Calculated properties

Y4N2Br5Cl in Cm by HSE06 (remark: doubtful: it includes the strain energy of another functional's geometry) → formation energy referenced to the C2/m phases of Y<sub>2</sub>NCl<sub>3</sub> and Y<sub>2</sub>NBr<sub>3</sub> -1.203 meV atom⁻¹